First-principles data

crystal; system; functional; remark; result
amorphous SiO₂ surface with an OH density of 4.1 nm⁻²; "H2O adsorbed on a full inhibitor layer of (dimethylamino)trimethylsilane (bound by SiMe3(NMe2) + H* → SiC3H9* + C2H7N; 2.8 per nm²), 1.45 nm² cell, gas at 10 Pa"; transition-state theory on optB88-vdW//r²SCAN+rVV10; "r2SCAN+rVV10 missed its lab check on layers' densities and losses; one patch of a glass that a learned potential made; the slab has a lower form"; log10 of the equilibrium fractional coverage by the intact molecule, ignoring reactions (250 °C) -6.2
amorphous Al₂O₃ surface with an OH density of 7.2 nm⁻²; "WF6 adsorbed on a full inhibitor layer of aniline (bound by aniline + OH* → C6H6N* + H2O; 4.5 per nm²), less one molecule per cell,, 1.11 nm² cell, gas at 10 Pa"; transition-state theory on rev-vdW-DF2//r²SCAN+rVV10; "not checked against measurements; one patch of a glass that a learned potential made; the slab has a lower form; with estimated vibrations"; log10 of the equilibrium fractional coverage by the intact molecule, ignoring reactions (400 °C) -10.6
a-Si₃N₄ surface bearing 4.3 NH₂ groups and 4.3 NH groups per nm²; "MoO2Cl2 adsorbed on a full inhibitor layer of benzoic acid (bound by PhCOOH + NH2* → C7H5O2* + NH3; 4.3 per nm²), less one molecule per cell,, 1.16 nm² cell, gas at 10 Pa"; transition-state theory on optB88-vdW//r²SCAN+rVV10; "not checked against measurements; one patch of a glass that a learned potential made; the slab has a lower form; with estimated vibrations"; log10 of the equilibrium fractional coverage by the intact molecule, ignoring reactions (400 °C) -7.7
amorphous HfO2 with 6.7 OH per nm²; chlorotrimethylsilane adsorbed, 1.19 nm² cell, gas at 10 Pa; transition-state theory on ωB97M-V//r²SCAN+rVV10; "not checked against measurements; one patch of a glass that a learned potential made"; log10 of the equilibrium fractional coverage by the intact molecule, ignoring reactions (250 °C) -3.9
clean W(110) surface; "HfCl4 adsorbed on a full inhibitor layer of trichloro(propyl)silane (bound by Si(nPr)Cl3 → SiC3H7* + 3 Cl*; 1.3 per nm²), less one molecule per cell,, 1.48 nm² cell, gas at 10 Pa"; transition-state theory on r²SCAN+rVV10; "not checked against measurements; with estimated vibrations"; log10 of the equilibrium fractional coverage by the intact molecule, ignoring reactions (250 °C) 0.0
clean Ru(0001) surface; "tetrakis(dimethylamido)hafnium adsorbed on a full inhibitor layer of 1,2,4-triazole (bound by triazole → C2H3N3*; 3.8 per nm²), less one molecule per cell,, 1.57 nm² cell, gas at 10 Pa"; transition-state theory on optB88-vdW//r²SCAN+rVV10; "not checked against measurements; it binds more strongly between the inhibitors; with estimated vibrations"; log10 of the equilibrium fractional coverage by the intact molecule, ignoring reactions (250 °C) -5.0